Calculated properties

## LiY2Mg2AlB12 (Pmc21)
r²SCAN results
E_f: -0.4 eV atom⁻¹

## BeThSi (P6_3/mmc)
r²SCAN results
E_f: -0.7 eV atom⁻¹